compound  case  method  remark  result
ligand substitution [Co(NO3)(H2O)5]²⁺ + NO3⁻ ⇄ [Co(NO3)2(H2O)4]⁺ + H2O in aqueous medium  ligand, in any protonation state: nitrate  PBE0-D3(BJ)/SMD//B3LYP-D4 with 12 explicit outer waters  the same calculation in ωB97M-V/SMD missed its lab check; the method's mean absolute error on like measurements is 3.3 log units  common logarithm of the equilibrium binding constant at 25 °C -0.5
aqueous-phase displacement of H2O from the [InI(H2O)5]²⁺ ion by I⁻ to form [InI2(H2O)4]⁺  -  ωB97M-V/SMD//B3LYP-D4 with no outer waters  this method missed its lab check; the method's mean absolute error on like measurements is 9.3 log units  common logarithm of the equilibrium binding constant at 25 °C 7.1; standard Gibbs free energy change for the reaction at 25 °C -40.7 kJ/mol